First-principles data

Task: estimate the r²SCAN result for monoclinic FeS<sub>2</sub>Tl (C2/m, monoclinic).
Answer: formation enthalpy -0.58 eV atom⁻¹

Q: What does r²SCAN give for La4PtO7 (C2/m)?
A: The formation enthalpy is -3.19 eV atom⁻¹.